B20 CoSi (space group P213), +1.6% biaxial strain in the (111) plane by PBEsol -> energy relative to the unstrained cell 7.314 meV/atom, mean in-plane stress, positive in tension 6.907 GPa
rhombohedral TlMgCa6 (space group R-3m), -1.5% biaxial strain in the (0001) plane by r²SCAN -> strain normal to the (0001) plane 0.434 %